Calculated properties

| Formula | Space group | System | Theory | Remark | Result |
|---|---|---|---|---|---|
| LiAlPI | R3m | - | GGA-PBE | doubtful: the average over energy may be far from the value at the Fermi level itself, and can even change the other way | electronic density of states near the Fermi level (within about 0.4 eV) 0.199 states/eV per atom |
| Pt3Ga7 | Im-3m | - | RPBE | - | electronic density of states near the Fermi level (within about 0.4 eV) 0.221 states/eV per atom |
| TiMoS4 | P-6m2 | P substituting for S (next to 3 Ti), 1 in 16 | GFN1-xTB (tight binding) | doubtful: it relaxed to a cell whose proportions differ from the given one's by over 8% | electronic density of states near the Fermi level (within about 0.4 eV) 0.341 states/eV per atom |
| Ca3VCAs2 | P-6m2 | - | GGA-PBEsol | - | electronic density of states near the Fermi level (within about 0.4 eV) 0.616 states/eV per atom; spin polarisation of the electronic states near the Fermi level 23.03 %; maximum local spin moment 1.788 μB |